With r²SCAN shifted to the HSE06 gap, we obtain for RbGaSiO4 in P31c an onset of direct absorption at 1 per μm of 6.94 eV, a calculated onset above band gap of 1.06 eV, an onset of direct absorption at 10 per μm of 7.32 eV, a direct absorption at 589 nm of 0.00 per μm and an efficiency of an ideal solar cell 0.5 μm thick by direct absorption of 0.0 %.
Calculations on Rh5Zn4Al in P4/mmm with r2SCAN yield a volume of 13.3 Å³/atom.
With r2SCAN, we obtain for Cu15Al4Ge in P4/mmm a resistivity times mean free path along worst axis of 10.1 ×10⁻¹⁶ Ω m².
Calculations on Ag5In2 in Cccm with r2SCAN yield a plasma frequency of 7.00 eV, a rms Fermi velocity of 10.9 ×10⁵ m/s, a resistivity times mean free path of 11.4 ×10⁻¹⁶ Ω m², a lowest plasma frequency of 6.65 eV, a highest plasma frequency of 7.43 eV and a resistivity times mean free path along best axis of 10.2 ×10⁻¹⁶ Ω m².
Calculations on LiSrPdP2 in I-4m2 with r2SCAN yield a calculated band gap of 0.00 eV.
With r²SCAN shifted to the HSE06 gap with spin–orbit coupling, we obtain for PoS (polonium monosulfide) in P1 a calculated onset above band gap of 0.43 eV, an onset of direct absorption at 10 per μm of 1.40 eV, a direct absorption at 589 nm of 53 per μm and an efficiency of an ideal solar cell 0.5 μm thick by direct absorption of 16.1 %.
Calculations on ZnInGaTeS3 in P1 with r²SCAN+rVV10 yield a hole mass (at 7° from [11−1]) of 0.37 m_e, a hole mass (at 26° from [011]) of 1.8 m_e and a hole mass (at 27° from [1−10]) of 6.0 m_e.
With r²SCAN+rVV10, we obtain for Na2BiCl6 in C2/m a field gradient Vzz (Na) of 0.24 ×10²¹ V/m², a field gradient's asymmetry (Na) of 0.42, a quadrupole coupling size (Na) of 0.610 MHz, a highest NQR line (Na) of 0.314 MHz, a field gradient Vzz (Bi) of 4.44 ×10²¹ V/m² and a field gradient's asymmetry (Bi) of 0.51.
Calculations on TbAl3 in R-3m with r2SCAN yield an interband ε2 (3 eV) of 21 and an interband ε2 (5 eV) of 7.9.
Calculations on Sc7SiS5 in Cmcm with r2SCAN yield a volume of 18.5 Å³/atom.
Calculations on TiPd4Au3 in I4/mmm with r2SCAN yield a bulk modulus of 172 GPa.
With r2SCAN, we obtain for PrNiB4 in I4/mmm a plasma frequency of 2.71 eV, a rms Fermi velocity of 3.04 ×10⁵ m/s, a resistivity times mean free path of 22.8 ×10⁻¹⁶ Ω m², a lowest plasma frequency of 2.71 eV, a highest plasma frequency of 2.72 eV and a resistivity times mean free path along best axis of 22.1 ×10⁻¹⁶ Ω m².
When ZnIn2Se4 (phase not stated) is measured, the band gap is 1.82 eV (one of three discrepant reported values). With r²SCAN with spin–orbit coupling, we obtain for ZnIn2Se4 in P-42m a r2SCAN gap with the coupling of 1.31 eV.
Calculations on CsInGa2I8 in R-3 with r²SCAN+rVV10 yield a calculated least direct gap of 2.59 eV and a calculated band gap with spin-orbit coupling of 2.28 eV.
With r2SCAN, we obtain for Pd8SiTe2 in C2/m a mean Bader basin volume (Pd) of 16.5 Å³, a mean Bader basin volume (Si) of 10.8 Å³ and a mean Bader basin volume (Te) of 19.3 Å³.
Calculations on NiAuO2 in P63/mmc with r²SCAN+U yield a magnetisation of 0.28 T and a spin polarisation at Fermi level of 32 %.
With r2SCAN, we obtain for ScTaNbO6 in P42nm a bulk modulus of 223 GPa.
Calculations on WMoB2 in Pmc21 with r2SCAN yield a unscreened plasma energy of free electrons of 6.16 eV, a least unscreened plasma energy over polarisations of 4.97 eV, a plasmonic quality −ε1/ε2 at 633 nm of 0.34, a sunlight absorbed by an opaque piece of 33 %, a daylight through a 10 nm film of 21 % and a width of hyperbolic range of 0.00 eV.
With GW (G0W0 from r²SCAN), we obtain for RbLiS in P4/nmm a calculated band gap of 4.83 eV.
Calculations on Sr2LaNbN4 in Pmn21 with r2SCAN yield an electrons per atom (filled shells, N 2p) of 4.3 and a band centre from the valence band top (filled shells, N 2p) of -1.51 eV.
With r2SCAN, we obtain for Zr4Ge3Si in Pm a volume of 18.5 Å³/atom.
With HSE06, we obtain for PH4I in P4/nmm a calculated least direct gap of 4.91 eV, a calculated band gap with spin-orbit coupling of 4.49 eV and a calculated least direct gap with spin-orbit coupling of 4.62 eV.
Calculations on CaMnOS in Cmc21 with r2SCAN yield a bulk modulus of 73 GPa.
Calculations on LaZr2Ag in P4mm with r2SCAN yield a mean Bader charge (La) of 0.65 e and a mean Bader charge (Ag) of -1.12 e.